First-principles data

Formula; System; Functional; Remark; Result
a free-standing (100) film of 6 cation layers cut from monoclinic (P21/c) HfO2; with 1 × (O replaced by NH) on each face per 27 Å² cell; r2SCAN+rVV10; not checked against measurements; "average bond length d_avg of surface O coordinated to 2 metal atoms 1.99 Å; mean Bader charge of 2-coordinate oxygen at the surface -1.24 e; average bond length d_avg of surface O coordinated to 4 metal atoms 2.22 Å; mean Bader charge of 4-coordinate oxygen at the surface -1.38 e; average bond length d_avg between surface OH and its 2 coordinating cations 2.14 Å; ⟨q_Bader⟩ of μ_2-OH at the surface -0.69 e"
a free-standing (111) film of 6 cation layers cut from polar orthorhombic (Pca21) Hf0.5Zr0.5O2; polar axis c, Hf and Zr in alternate planes, with 1 × (OH⁻ added on the positive face and H⁺ added on the negative face) per 45 Å² cell; r2SCAN+rVV10; not checked against measurements; "mean cation–O bond length for 2-coordinate O on the negatively polarized surface 2.00 Å; mean atoms-in-molecules (AIM) charge per O atom bonded to 2 cations at the negative (P−) polar face -1.27 e; mean cation–O bond length for 3-coordinate O on the negatively polarized surface 2.15 Å; mean atoms-in-molecules (AIM) charge per O atom bonded to 3 cations at the negative (P−) polar face -1.34 e; mean cation–O bond length for 4-coordinate O on the negatively polarized surface 2.18 Å; mean atoms-in-molecules (AIM) charge per O atom bonded to 4 cations at the negative (P−) polar face -1.33 e"